First-principles data

r²SCAN predicts that an O atom (bonded to 1 In, 1 Ga and 1 Zn; 3.10 Å from the defect) at an O vacancy (charge 0; the missing O was bonded to 1 In, 1 Ga and 2 Zn; nearest metals Ga at 1.5 Å, Zn at 1.5 Å, In at 2.2 Å, Zn at 2.5 Å and Zn at 3.6 Å) in a-InGaZnO4 cooled at a rate of 3 × 10¹² K/s (remark: such values missed their lab check; a learned potential made the glass) has a C_Q(¹⁷O) of 4.46 MHz and an asymmetry ηQ of the quadrupole coupling tensor of 0.67.